Computed values

rhombohedral ordered ZnSe$_{0.75}$Te$_{0.25}$ (R3m) by BEEF-vdW (remark: without LO-TO splitting) -> top optical phonon 221 cm⁻¹
rhombohedral Co$_{3}$La$_{2}$Ge (R-3m) by DFT (r2SCAN) (remark: without LO-TO splitting) -> top optical phonon 248 cm⁻¹
rhombohedral NiAlF$_{6}$ (R-3) by DFT (r2SCAN) (remark: without LO-TO splitting) -> top optical phonon 648 cm⁻¹
rhombohedral Zn$_{2}$Cd$_{2}$MgTe$_{5}$ (R3m) by DFT (r2SCAN) (remark: without LO-TO splitting) -> top optical phonon 275 cm⁻¹